r²SCAN predicts that tilasite (CaMg(AsO₄)F) has an absolute value of eQV_zz/h at the magnesium nucleus of 6.27 MHz, a highest Mg NQR frequency of 1.77 MHz, an EFG Vzz (As) of 1.35 ×10²¹ V/m², a quadrupole asymmetry parameter for arsenic of 0.90, an absolute value of eQV_zz/h at the arsenic nucleus of 10.2 MHz and a highest As NQR frequency of 5.74 MHz.

r²SCAN gives tetragonal Y₅ZnGa₂ (space group I4/mcm) (remark: metallic, and in good metals electrons carry most of the heat) a B/G of 1.73, a longitudinal sound velocity of 4.48 km/s, a speed of sound (transverse waves) of 2.56 km/s, a mean acoustic wave velocity of 2.84 km/s, a ΘD of 285 K and a minimal lattice thermal conductivity (k_min) of 0.61 W/(m·K).